Calculated properties

Task: estimate the HSE06 result for a MnNi5(010) slab [Cmmm] (20.9 Å thick).
Answer: magnetic moment per atom 1.31 μB/atom

Task: estimate the HISS result for a trirutile nickel(II) antimonate(100) slab (4.7 Å thick).
Answer: magnetic moment per atom 0.22 μB/atom

Task: estimate the vdW-DF-cx result for CrInSe3 [Cmc21].
Answer: magnetic moment per atom 0.60 μB/atom

Task: estimate the r²SCAN result for a slab model of the (110) surface of Ir2CoZn (roughly 8 angstroms thick).
Answer: magnetic moment per atom 0.57 μB/atom